Computed values

Calculations on interstitial O adjacent to Ti on the Hf site in o-hafnia (Pca2_1, no. 29) (charge +1, spin 1/2, about C1 symmetry, nucleus: Ti with 8 O at 1.91 to 2.70 Å, part of the defect, 2.16 Å from the atom with the most spin) with r²SCAN on HSE06 geometries (remark: this charge is never the stable one; the electron may be partly the host's own) yield a ∫(ρ↑ − ρ↓) dV over the atom's Voronoi cell of -0.013 electrons.

Calculations on I on the As site in ordered In0.25Al0.75As (P-43m, no. 215) (ordered alloy) with HSE06 yield an I–Al nearest-neighbour bond length for charge +2 of 2.85 angstrom, a displacement of I from the lattice site in charge state +2 of 0.02 angstrom, an I–Al nearest-neighbour bond length for charge 0 of 2.80 angstrom and a displacement of I from the lattice site in charge state 0 of 0.21 angstrom.

With transition-state theory on PBEsol with r²SCAN+rVV10's prefactor, we obtain for a lone Cu adatom at a square-microfaceted A step on Au(111) (remark: the same calculation in r2SCAN+rVV10 missed its lab check on barriers) a k_terrace per path for hopping (T = 25 °C) of 1.8e+10 s⁻¹ and a k_terrace per path for hopping (T = 100 °C) of 4.9e+10 s⁻¹.

Calculations on Li on the Ga site in alpha-gallium(III) nitride (uncharged, 2 unpaired electrons per defect, mean over crystal directions) with PBEsol (partly with r²SCAN force constants) + T-matrix and Boltzmann transport (remark: the same calculation in r2SCAN missed its lab check; leaves out scattering by the defect's spin or reorientation; the change in the bonds probably reaches beyond the atoms calculated; from a small supercell, whose images affect the defect strongly; sensitive to a small gap between the defect's levels) yield a threshold defect concentration (10% decrease in lattice thermal conductivity κ_lat, 300 K) of 4.3e+18 per cm³ and a threshold defect concentration (50% decrease in lattice thermal conductivity κ_lat, 300 K) of 6.2e+19 per cm³.

Calculations on a N2_i molecule in a-In-Ga-Zn-O at an In:Ga:Zn atomic ratio of 2:1:1 (charge 0, as an N2 molecule, with N bonded to In at 2.51 Å, and N bonded to Zn at 2.38 Å, In at 2.62 Å) with r2SCAN (remark: a learned potential made the glass) yield a nitrogen–nitrogen bond length of 1.097 angstrom, a wavenumber of the highest harmonic normal mode of the defect in a frozen host of 2344 cm⁻¹ and a mean q_Bader of that N of -0.06 e.

Calculations on the intermediate minimum on the reaction profile for Ga–N scission by the F⁻ anion in the water-solvated GaN model cluster GaF2(H2O)-NHGa(OH)2(H2O) (3 further explicit waters, etchant at 1 mol/L, a path on which the metal first binds the new group; at this point: with the bond whole and a new group other than water on the metal) with ωB97M-V/SMD//B3LYP-D4 yield a bond order (Wiberg) of the Ga–N linkage to the departing fragment of 0.45, a q_IAO(central Ga) of 1.35 e and a net atomic charge of the leaving N from IAO population analysis of -0.95 e.

Calculations on a Zn atom (bonded to 4 O; 3.55 Å from the defect) (the lower in coupling of 2 such) at interstitial H (charge -1; as H on metal; nearest metals Zn at 1.6 Å, In at 1.9 Å, Zn at 2.7 Å, Zn at 3.0 Å and Zn at 3.1 Å) in In-Zn-O in the amorphous phase (In:Zn at. ratio 1:3) with r2SCAN (remark: such values missed their lab check; a learned potential made the glass; usually not the lowest form at this charge) yield a ⁶⁷Zn quadrupole coupling C_Q (eQV_zz/h) of -16.1 MHz and an electric field gradient asymmetry parameter of 0.41.

With harmonic transition-state theory on RPBE//rev-vdW-DF2, we obtain for the reaction CCCHCHO* + O* → CCCHCO* + OH* on Ir(100) a log10 k_fwd (s⁻¹ per site, unit coverages) at 200 °C of -0.7, a log10 k_fwd (s⁻¹ per site, unit coverages) at 300 °C of 1.7, a log10 k_fwd (s⁻¹ per site, unit coverages) at 400 °C of 3.4 and a log10 of the site-normalized backward rate constant in s⁻¹ at unit coverages, 300 °C of -3.1.

With LAK with a full core hole on r²SCAN geometries, we obtain for an O atom (neighbours Zn at 1.90 Å (which has 4 O), In at 2.07 Å (5 O), In at 2.11 Å (5 O); 2.89 Å from the defect) at an O vacancy (charge +2; the missing O was bonded to 3 In and 1 Zn; nearest metals Zn at 2.1 Å, In at 2.5 Å, In at 2.6 Å, In at 2.8 Å and Zn at 3.1 Å) in non-crystalline In–Ga–Zn oxide with [In]:[Ga]:[Zn] = 5:1:3 (broadening width 1 eV, energies corrected to reproduce the experimental peak in ZnO) (remark: such values missed their lab check; a learned potential made the glass; includes a lasting rearrangement of the glass) an O K-edge XANES onset energy at σ = 0.25 Mb of 531.00 eV, an O K-edge XAS intensity-weighted average energy (IWAE, 528–548 eV) of 538.54 eV, a X-ray absorption peak energy E_p (O K edge, 1st of 4 peaks) of 534.9 eV, an energy of the 2nd of 4 maxima in the oxygen K-edge X-ray absorption spectrum of 538.9 eV, an energy of the 3rd of 4 absorption maxima at the oxygen K edge of 540.4 eV and an oxygen K-edge absorption peak energy (4th of 4 peaks) of 544.3 eV.

Calculations on a surface Ti atom (bonded to H and 9 Ti, and to O of the adsorbate; 0.1 Å above the adsorbate-free surface's top heavy atom; one of 2 alike) beside reacted EtOH (split into C2H5O (on Ti) and H (on Ti)) on bare Ti(0001) slab (areal coverage of 0.84 per square nanometer) with r²SCAN ΔSCF on r²SCAN+rVV10 geometries (remark: its lab check passed, but had no case like this; other products may be lower) yield a BE(Ti 2p3/2) relative to the Fermi edge with single-line experimental calibration of 453.91 eV, an E_B(Ti 2p3/2) − E_B(substrate Ti 2p3/2) of 0.18 eV, an initial-state Ti 2p3/2 chemical shift referenced to the substrate signal of 0.37 eV and a final-state component of the Ti 2p3/2 CLS (referenced to the substrate line) of -0.19 eV.

With DD-PBE0 on HSE06 geometries, we obtain for Sn on the Ga site adjacent to Li on the Zn site in IGZO (InGaZnO4) (P2/m, no. 10) (Ga/Zn row ordering, +1 charge state, spin-1/2, near-C1 symmetry) a total net spin on gallium atoms of -0.02 electrons, a total net spin on indium atoms of 0.00 electrons, a total net spin on lithium atoms of 0.00 electrons, a total net spin on oxygen atoms of 1.02 electrons, a total net spin on tin atoms of 0.00 electrons and a total net spin on zinc atoms of 0.01 electrons.

Calculations on an O atom (bonded to 4 Zn; 2.91 Å from the defect) at interstitial H (charge +1; as a hydroxyl; nearest metals Zn at 2.5 Å, Zn at 2.6 Å, Zn at 2.6 Å, Zn at 2.7 Å and Zn at 2.9 Å) in In-Zn-O in the amorphous phase (In:Zn at. ratio 1:2) with r2SCAN (remark: such values missed their lab check; a learned potential made the glass) yield an electric quadrupole coupling constant C_Q of the O-17 nucleus of -3.63 MHz and an electric field gradient asymmetry parameter of 0.52.

Calculations on the reaction CuO(iPr-amd)* → CuO* + iPr-amd* on Cu(111) (iPr-amd: N,N'-diisopropylacetamidinate) with harmonic transition-state theory on optB88-vdW//rev-vdW-DF2 (remark: the same calculation in rev-vdW-DF2 missed its lab check on barriers; the saddle has no imaginary mode on a rigid slab) yield a log10 k_f(200 °C) in s⁻¹ of 3.4, a log10 k_f(300 °C) in s⁻¹ of 5.0, a log10 k_f(400 °C) in s⁻¹ of 6.1 and a log10 of the site-normalized backward rate constant in s⁻¹ at unit coverages, 300 °C of 11.3.

With HSE06 on r²SCAN geometries, we obtain for CdTe (F-43m) with P on 6.25% of the Te sites (9.0×10²⁰ cm⁻³) (periodic array of neutral dopants, at the undoped r2SCAN+rVV10 lattice, no spin-orbit coupling) (remark: this method missed its lab check) a theoretical E_g(charged) − E_g(neutral) for the undoped host with as many holes in jellium of 0.003 eV, an absorption-edge upshift ΔE (undoped host + jellium, same hole concentration p) of 0.398 eV, a m*_opt (undoped host + jellium, same hole concentration) of 0.616 m_0 and a ħω_p (unscreened, undoped host with jellium background, equal hole density) of 1.42 eV.

With HSE06 ΔSCF on r²SCAN+rVV10 geometries, we obtain for a Sn atom (in Cl2Sn; bonded to 2 Cl, and to 2 O of the surface) of the adsorbed product of the step O-H* + O-SnCl3* → (O)2SnCl2* + HCl (earlier: SnCl4 binds at O-H and loses Cl as HCl) on a-SiO2 (4.1 OH/nm²) (areal coverage of 0.69 per square nanometer) (remark: its lab check passed, but had no case like this; one small patch, and a learned potential made the glass; the surface is metastable, as it has a lower form; its calibration, in a metal, may not carry over; the product may have lower forms) a Sn 3d5/2 binding energy (referenced to the vacuum level of the adsorbate-free surface, calibrated to one measured line) of 494.19 eV.

With DD-RSH-CAM, we obtain for an interstitial Ta atom in Bi3SbTe6 (R-3m, no. 166) (ordered alloy) (remark: a charge may not be stable; a lower state may be missing; this method missed its lab check on levels) an E_ZPL (electron capture, initial charge +2) of 0.28 eV, a Franck–Condon shift for electron capture at charge +2 of 0.10 eV, an emission peak energy for radiative electron capture in charge state +2 of 0.18 eV and a PL band width W(300 K) for electron capture by the +2 state of 0.17 eV.

Calculations on a short-circuited Au(001)/PbTiO3(001)/Au(001) capacitor with a tetragonal P4mm film (PbO-terminated film, 17 cation planes, fcc Au electrodes clamped to the film lattice, abrupt monodomain model, at the interface opposite the one P points away from) with r²SCAN+rVV10 (remark: not checked against measurements; the electrode is strained by up to 5.7%) yield a height of the first electrode layer above the film's outermost cations of 2.78 angstrom, a vertical buckling in the electrode's terminating layer at the interface of 0.05 angstrom, a net Bader charge on the half of the electrode adjacent to the interface of -1.73 e/nm², a mean O Bader charge (outermost O sites of the film) of -1.18 e and a maximum height of the film's O atoms above its outermost cation plane of -0.33 angstrom.

Calculations on an O atom (bonded to 2 Ga and 1 Zn; 3.74 Å from the defect) at an O vacancy with one H 2.5 Å away (charge -1; as H on metal; the missing O was bonded to 1 Ga and 2 Zn; the metals nearest to the vacant site are Ga at 1.6 Å, Zn at 1.7 Å, Zn at 2.2 Å, Ga at 2.9 Å and Ga at 3.3 Å) in Ga-Zn-O in the amorphous phase (Ga:Zn at. ratio 1:1) with r2SCAN (remark: such values missed their lab check; a learned potential made the glass; metals trap two of the electrons) yield an electric quadrupole coupling constant C_Q of the O-17 nucleus of 4.49 MHz and an electric field gradient asymmetry parameter of 0.38.

Calculations on an O atom (bonded to 3 In and 1 Zn; 3.45 Å from the defect) at an O vacancy (charge 0; the missing O was bonded to 2 In and 1 Zn; nearest metals In at 1.8 Å, Zn at 2.0 Å, In at 2.1 Å, In at 3.5 Å and Ga at 3.5 Å) in non-crystalline In–Ga–Zn oxide with [In]:[Ga]:[Zn] = 4:2:3 with r2SCAN (remark: not checked against measurements; a learned potential made the glass; with the core hole its sign may differ) yield an initial-state O 1s binding energy relative to the average for oxygen in the defect-free film of 0.01 eV and a defect-induced initial-state shift in the O 1s binding energy of the same atom of -0.02 eV.

With r2SCAN, we obtain for heavily doped InSb (F-43m) with 6.25% substitution of In by Mg ([Mg] = 9.0×10²⁰ cm⁻³) (neutral dopants in a periodic supercell, lattice constants fixed at the undoped r2SCAN+rVV10 values, without SOC) (remark: not checked against measurements) a carrier group velocity at the Fermi surface divided by that of the pristine host band, corrected for the array's zone folding of 0.95, an unfolded spectral weight at the Fermi wave vector k_F of 96 %, a Mg contribution to the band at the Fermi level of 0.5 % and a contribution of the replaced host atom to the band at the Fermi surface before doping of 1.4 %.

With binary-encounter-Bethe (BEB) theory on G0W0 levels//ωB97X-D3(BJ), we obtain for gaseous LaMe3 (name: trimethyllanthanum) (remark: not checked against measurements) a maximum total electron-impact ionization cross section of 18.2 Å² and an electron energy at the peak of the ionisation cross section of 63 eV.

With r²SCAN+rVV10, we obtain for wurtzite-type ZnO with lithium substituted on 25% and indium on 25% of the cation sites (zero external stress, single Zn24Li12In12O48 SQS cell, concerted ferroelectric switching via layered hexagonal geometry) a mean anion–cation relative displacement of 1.046 angstrom and a mean effective charge of an anion over its switching displacement of -1.98 e.

With PBEsol on r²SCAN+rVV10 geometries, we obtain for an isolated slab with 6 metal-atom layers built from bulk P42/nmc HfO2 in the (101) orientation (indexed on a 3.6 × 3.6 × 5.2 Å cell, with 2 H2O taken up on each face, doped with 2 Gd for Hf and 1 O vacancy per 45 Å² cell, dopants in the outermost cation layer at the face with the lower vacuum level before doping) (remark: the same calculation in r2SCAN+rVV10 missed its lab check; includes the doped film's leaving its phase; the doped film is only metastable with the dopants in the middle) a segregation energy relative to the film center (negative if favorable) of -0.242 eV per Gd.

Calculations on interstitial Cl in amorphous In-Ga-O with an In/Ga atomic ratio of 1/5 (site where it relaxes to chloride at q = -1, with a Cl–In bond of 2.52 Å and a Cl–Ga bond of 2.66 Å, Fermi level at the CBM, referenced to ½Cl2) with HISS (remark: a learned potential made the glass; not checked against measurements; one site in one model; includes a lasting rearrangement of the glass) yield a defect formation energy E^f[X^q] for q = -1 of -1.83 eV.